Computed values

amorphous SiOCN (hydrogen content 11 at.%, cell composition Si40O40N18C10H14), reaction Si-O + CH3OH → Si-OCH3 + H-O of one molecule with one Si-O bond, for one 1.63 Å Si–O bond chosen for its low-energy transition state, attacked Si coordinated by 4 O, leaving O by 2 Si, Si–O–Si angle 156° | transition-state theory on r2SCAN+rVV10 (remark: not checked against measurements; the glass is a bond-switching model; no tunnelling or back reaction) | decadic logarithm of the kinetic prefactor in s⁻¹ with the zero-point vibrational term at 900 °C: 11.4
clean (-111)-oriented monoclinic HfO2 surface, surface O atom (bonded to 2 Hf, and to Sn of the adsorbate; 0.1 Å above the adsorbate-free surface's top heavy atom) beside intact adsorbed Sn(NMe2)4, surface coverage 0.76 nm⁻² | r2SCAN+rVV10 | shortest O–Hf bond: 2.05 Å | length of the longest oxygen–hafnium bond: 2.15 Å | oxygen–tin bond distance to the adsorbate: 2.24 Å
InAl3P4 (space group P-43m), C on Al's site, an ordered alloy | HSE06 hybrid DFT (remark: this method missed its lab check) | highest thermodynamically stable charge state: 1 e | lowest thermodynamically stable charge state: -1 e
Ru_i in amorphous WO3, defect charge +2, EF at mid-gap, mean over cells (lowest-energy site in each) | DD-PBE0 on r2SCAN geometries (remark: not checked against measurements; a learned potential made the glass; the glass settled further in some cells; this method may prefer other sites) | solution energy relative to a free Ru atom: -7.12 eV
amorphous gallium-zinc oxide (2:1 Ga:Zn), O atom (bonded to 3 Ga and 1 Zn; to 2 Ga and 1 Zn without the defect; 3.12 Å from the defect) at an O vacancy (charge +2; the missing O was bonded to 2 Ga and 1 Zn; nearest metals Ga at 1.9 Å, Ga at 2.0 Å, Zn at 2.0 Å, Zn at 3.2 Å and Ga at 3.3 Å) | LAK on r2SCAN geometries (remark: such values missed their lab check; a learned potential made the glass; includes a lasting rearrangement of the glass) | nuclear quadrupole coupling constant C_Q of ¹⁷O: -2.28 MHz
4H-SiC, Mg incorporated on the Si sublattice neighboring Ga incorporated on the Si sublattice, 4H polytype, charge 0, spin 3/2, on the hexagonal site of Si and the quasi-cubic site of Si, about Cs symmetry, nucleus: C with 3 Si at 1.85 to 1.87 Å and 1 Mg at 2.12 Å, 3.52 Å from the atom with the most spin, mean of 2 alike | HSE06 hybrid DFT | isotropic HFCC for ¹³C: 12.6 MHz | b(¹³C) (where A∥ = a + 2b): 14.7 MHz | Voronoi spin population of the atom: 0.469 electrons | atomic s spin population ρs (PAW sphere): 0.014 electrons | p-orbital spin population in the atom's PAW sphere: 0.256 electrons
hexagonal GeO2, Y incorporated on the Ge sublattice neighboring Al incorporated on the Ge sublattice, most stable configuration of each charge state | HSE06 hybrid DFT (remark: not checked against measurements) | P_min (q = 0), lowest principal value of the elastic dipole tensor Pij (P > 0 for expansion): -12.4 eV | intermediate eigenvalue of the elastic dipole tensor in charge state 0 (positive for lattice expansion): 7.1 eV | elastic dipole tensor, max. principal value (q = 0, > 0 for expansion): 11.9 eV
ZB GaAs, Se incorporated on the As sublattice neighboring N incorporated on the As sublattice, charge 0, spin 1/2, about Cs symmetry, nucleus: As with 4 Ga at 2.44 to 2.50 Å, 2.5 Å from the atom with the most spin, mean of 2 alike | DD-PBE0 on HSE06 geometries (remark: this charge is never the stable one; the cell is far too small for this state; rough, as it's sensitive to the k-mesh; the isotropic part lacks core polarization) | ⁷⁵As isotropic hyperfine coupling constant a_iso: 157 MHz | axial component T of the As-75 hyperfine tensor (A∥ = a_iso + 2T): 6.02 MHz